DFT results

Crystal  Symmetry  System  Functional  Result
Fe$_{2}$CoPt  Amm2  -  GGA-PBE  longest distance from Co to its first shell of neighbours 2.676 Å
Pt$_{2}$ZnCoO$_{4}$  P2/m  ε$_{biax}$ = -2% in the (100) plane  GGA-PBEsol  longest distance from Co to its first shell of neighbours 1.872 Å; strain normal to the (100) plane 2.145 %
Fe$_{3}$CoB$_{2}$  Fmm2  under uniaxial strain of +2.4% in the [010] direction  GGA-PBE  longest distance from Co to its first shell of neighbours 2.711 Å; mean transverse strain -0.568 %
Fe$_{7}$Co$_{5}$Ni$_{2}$  P2/m  ε$_{biax}$ = +1% in the (001) plane  GGA-PBEsol  longest distance from Co to its first shell of neighbours 2.893 Å; strain normal to the (001) plane -1.125 %
Ti$_{2}$NbCo$_{8}$Cu  Pmm2  ε$_{biax}$ = +2% in the (001) plane  r²SCAN  longest distance from Co to its first shell of neighbours 2.771 Å; strain normal to the (001) plane -1.850 %
NbMoRuCo  Pmmm  -  GGA-PBE  longest distance from Co to its first shell of neighbours 2.786 Å
TiMoCoAl  Pmmm  +3% biaxial strain in the (010) plane  GGA-PBE  longest distance from Co to its first shell of neighbours 3.301 Å; strain normal to the (010) plane -2.711 %
Fe$_{3}$CoS$_{2}$Se$_{2}$  Pm  under uniaxial strain of -3% in the [100] direction  GGA-PBEsol  longest distance from Co to its first shell of neighbours 2.535 Å; mean transverse strain 0.850 %
Ru3Co5  Pmm2  -  DFT-LDA  longest distance from Co to its first shell of neighbours 2.586 Å
W$_{2}$CoPtP$_{2}$  Pmn2$_{1}$  ε$_{biax}$ = -1% in the (001) plane  GGA-PBE  longest distance from Co to its first shell of neighbours 2.183 Å; strain normal to the (001) plane 0.935 %
PtCoSi2  Pmc21  -1.2% uniaxial strain along [100]  GGA-PBE  longest distance from Co to its first shell of neighbours 2.867 Å; mean transverse strain 0.435 %
Fe$_{2}$Co$_{3}$PtNi$_{6}$  Pm  ε$_{biax}$ = +2% in the (010) plane  GGA-PBEsol  longest distance from Co to its first shell of neighbours 2.682 Å; strain normal to the (010) plane -2.526 %
RuCo$_{5}$  C2/m  ε$_{biax}$ = -1% in the (100) plane  GGA-PBEsol  longest distance from Co to its first shell of neighbours 2.526 Å; strain normal to the (100) plane 0.410 %
Fe$_{3}$CoNi  Fmm2  ε$_{biax}$ = -2.4% in the (100) plane  GGA-PBEsol  longest distance from Co to its first shell of neighbours 2.425 Å; strain normal to the (100) plane 4.262 %
CoPdSi$_{2}$  P2$_{1}$  ε$_{biax}$ = +0.8% in the (001) plane  GGA-PBE  longest distance from Co to its first shell of neighbours 2.924 Å; strain normal to the (001) plane -0.998 %
CoNiSi$_{2}$  Pmn2$_{1}$  ε$_{biax}$ = +1% in the (100) plane  GGA-PBE  longest distance from Co to its first shell of neighbours 2.749 Å; strain normal to the (100) plane -1.722 %
Ti$_{6}$Co$_{3}$Al$_{7}$  Pmm2  -  GGA-PBE  longest distance from Co to its first shell of neighbours 2.806 Å
Fe2Co2PtNi7  Pmm2  -  GGA-PBE  longest distance from Co to its first shell of neighbours 2.593 Å
CoPtNi$_{2}$Si$_{4}$  Pm  ε$_{biax}$ = +1% in the (010) plane  GGA-PBE  longest distance from Co to its first shell of neighbours 2.836 Å; strain normal to the (010) plane -1.381 %
CoAg$_{2}$Cu  P2/m  ε$_{biax}$ = +0.8% in the (010) plane  GGA-PBEsol  longest distance from Co to its first shell of neighbours 2.743 Å
Co2P  Pnma  +2.4% biaxial strain in the (100) plane  GGA-PBEsol  longest distance from Co to its first shell of neighbours 2.989 Å; strain normal to the (100) plane -3.459 %
Co2NiSn2S2  C2/m  -1.5% biaxial strain in the (001) plane  GGA-PBE  longest distance from Co to its first shell of neighbours 2.172 Å; strain normal to the (001) plane 1.354 %